{"formula": "Pb2SeTe", "sg": "R-3m", "xc": "LDA", "C33 [GPa]": 75.29, "C44 [GPa]": 50.06, "Hill-averaged Poisson ratio": 0.263, "vL (polycrystal) [km s⁻¹]": 3.327, "vt (polycrystal) [km s⁻¹]": 1.887, "θD^el [K]": 200.3}